Computed values

formula  symmetry  case  functional  result
Al5PAs4  R3m  +0.5% biaxial strain in the (0001) plane  PBEsol  lowest Γ-point phonon frequency excluding acoustic modes (imaginary reported as negative) 51.76 cm⁻¹; one-third of the trace of the high-frequency dielectric tensor 9.327; directionally averaged long-wavelength refractive index 3.054
MoAg  Cmmm  -2.4% uniaxial strain along [100]  PBE  lowest Γ-point phonon frequency excluding acoustic modes (imaginary reported as negative) 46.42 cm⁻¹